GGA-PBEsol gives In2Al2BAs4P in Cm an energy relative to the composition-weighted average of In$_2$Al$_2$BP$_5$ and In$_2$Al$_2$BAs$_5$ in their Cm forms of 22.52 meV atom⁻¹.